Calculated properties

Formula	Symmetry	System	Method	Electronic density of states near the Fermi level (within about 0.4 eV) [states/eV per atom]
HfCu4Al	F-43m, cubic	neutral Hf-on-Cu antisite defect, 48-atom cell	r2SCAN+SOC	0.439
Mg3Pt12Bi	P4/mmm, tetragonal	Zn-on-Pt substitution (site 3 of 5), 1 in 24	r2SCAN+rVV10	0.563
MoP	P3m1, trigonal	F-on-P substitution, 1 in 18	hybrid DFT (HSE06)	0.327
YFe4P12	Im-3, cubic	Se-on-P substitution, 4.17% Se	r2SCAN+rVV10	0.452